Calculated properties

Task: estimate the r2SCAN result for the (0001) surface of Mn3Sn (P6_3/mmc) (t_film = 4.2 Å).
Answer: density of states within about 0.2 eV of the Fermi energy 0.809 states/eV per atom, spin polarisation of the electronic states near the Fermi level -40.64 % and maximum atom-resolved spin moment 3.506 μ_B

Q: What does PBE give for the (0 0 1) surface of Ge2Si4Ta3 (C2) (t_film = 20.0 Å)?
A: The density of states within about 0.2 eV of the Fermi energy is 0.561 states/eV per atom.

Task: estimate the vdW-DF-cx result for the (11-20) surface of CCrMoN (P3m1) (t_film = 8.4 Å) (remark: doubtful).
Answer: density of states within about 0.2 eV of the Fermi energy 0.525 states/eV per atom

Task: estimate the r2SCAN result for the (10-10) surface of C2MnNb (P6_3/mmc) (t_film = 9.8 Å) (remark: doubtful).
Answer: density of states within about 0.2 eV of the Fermi energy 0.553 states/eV per atom

Q: What does rev-vdW-DF2 give for AsCrSe4 (P2/m)?
A: The density of states within about 0.2 eV of the Fermi energy is 0.498 states/eV per atom, the spin polarisation of the electronic states near the Fermi level is 15.69 % and the maximum atom-resolved spin moment is 2.289 μ_B.

Q: What does AM05 give for the (0001) surface of Mg3Au (P63/mmc) (4.3 Å film) (remark: doubtful)?
A: The density of states within about 0.2 eV of the Fermi energy is 0.359 states/eV per atom.

Task: estimate the PBE result for the (1 1 0) surface of MnNiO2 (P4/mmm) (t_film = 4.4 Å) (remark: not the ground state; doubtful).
Answer: density of states within about 0.2 eV of the Fermi energy 0.439 states/eV per atom and spin polarisation of the electronic states near the Fermi level -36.04 %

Task: estimate the PBEsol result for the (0 0 1) surface of Ga2Hf (I4_1/amd) (t_film = 6.3 Å).
Answer: density of states within about 0.2 eV of the Fermi energy 0.409 states/eV per atom

Task: estimate the r2SCAN result for the (0 1 0) surface of Mo2TaW (Cmm2) (t_film = 6.8 Å).
Answer: density of states within about 0.2 eV of the Fermi energy 0.886 states/eV per atom

Q: What does rSCAN give for a (001) film of K (potassium) (around 8 angstroms thick, outermost potassium swapped out for lithium) (remark: doubtful)?
A: The density of states within about 0.2 eV of the Fermi energy is 0.901 states/eV per atom.

Q: What does PBEsol give for the (11-20) surface of NiSeTe (P3m1) (t_film = 5.5 Å)?
A: The density of states within about 0.2 eV of the Fermi energy is 0.696 states/eV per atom.

Q: What does PBE give for the (0001) surface of In2Pt3 (P6_3/mmc) (t_film = 13.7 Å) (remark: doubtful)?
A: The density of states within about 0.2 eV of the Fermi energy is 0.400 states/eV per atom.

Q: What does PBE give for the (0 1 0) surface of CGe3Pb2SiSn (Amm2) (t_film = 12.4 Å)?
A: The density of states within about 0.2 eV of the Fermi energy is 0.370 states/eV per atom.

Q: What does PBE give for AuCu3-type In3Sc (Pm-3m)?
A: The density of states within about 0.2 eV of the Fermi energy is 0.492 states/eV per atom.

Q: What does PBE give for the (1 0 0) surface of Ag2CuSn (Pmn2_1) (t_film = 9.2 Å)?
A: The density of states within about 0.2 eV of the Fermi energy is 0.247 states/eV per atom.

Q: What does MS2 give for the (11-20) surface of MnBi (manganese bismuth) (P6_3/mmc) (t_film = 8.4 Å)?
A: The density of states within about 0.2 eV of the Fermi energy is 0.449 states/eV per atom, the spin polarisation of the electronic states near the Fermi level is -11.70 % and the maximum atom-resolved spin moment is 3.788 μ_B.